Simulation summary

We ran SevenNet-0 (machine-learned potential) on LiBi [P4/mmm, No. 123] and found that its volume is 23.9 Å3/atom.
We ran DFT-r2SCAN on a sheet of CrTaS<sub>4</sub> (remark: not the ground state) and found that its WF is 5.87 eV.
We ran r²SCAN+rVV10 on AsGaSe<sub>2</sub>Te [R3m, No. 160] and found that its density of electronic states g(E) within roughly 0.2 eV on either side of the Fermi level is 0.113 states/eV per atom.
We ran GW (G0W0 from PBEsol) on Ga<sub>2</sub>AlP<sub>3</sub> [I-4m2, No. 119] and found that its computed bandgap energy is 2.22 eV.